Calculations on a surface W atom (bonded to O and 10 W, and to N of the adsorbate; 1.1 Å below the adsorbate-free surface's top heavy atom; one of 2 alike) beside the adsorbed product of the step N2H4 → NHNH2* + H* (N2H4 dissociates at a bond to H) on W(110), with half a layer of O in threefold hollows (2×1) (coverage 0.88 per nm²) with r2SCAN ΔSCF on r2SCAN+rVV10 geometries (remark: its lab check passed, but had no case like this; the product may have lower forms) yield an E_B(W 4f7/2) (E_F = 0, calibrated to one experimental line) of 31.54 eV, a XPS chemical shift of W 4f7/2 from the substrate component of 0.15 eV, an initial-state contribution to the W 4f7/2 core-level shift relative to the substrate peak of 0.34 eV and a W 4f7/2 XPS shift due to final-state effects, measured from the substrate's own peak of -0.19 eV.
Calculations on a W atom (in F5W; bonded to 5 F, and to N and O of the surface) of reacted WF6 (split into F5H2NW (with NH2 from the slab, on Hf and O) and F (on Hf)) on aminated m-HfO₂(001) (3.8 μ-NH₂ nm⁻², 3.8 μ-OH nm⁻²) (adsorbed at an areal density of 0.95/nm²) with HSE06 ΔSCF on r2SCAN+rVV10 geometries (remark: its lab check passed, but had no case like this; the surface is metastable, as it has a lower form; its calibration, in a metal, may not carry over; other products may be lower; less sure, as electrons probably drifted into a level that the hole pulls down; functionals disagree widely; less sure for a transition metal in a compound) yield a BE(W 4f7/2) relative to E_vac of the surface prior to adsorption (single-line experimental calibration) of 41.83 eV.